DFT results

splitting of chemisorbed CH4 into adsorbed CH3 and a hydrogen adatom on Si-terminated Mo3Si(110) | rev-vdW-DF2 (remark: not checked against measurements) | reaction energy E_rxn, non-interacting separate adsorbates: 0.22 eV
splitting of chemisorbed HCHO into adsorbed CH2 and an oxygen adatom on Al-terminated θ-CuAl2(001) | RPBE//rev-vdW-DF2 (remark: not checked against measurements) | reaction energy E_rxn, non-interacting separate adsorbates: -1.65 eV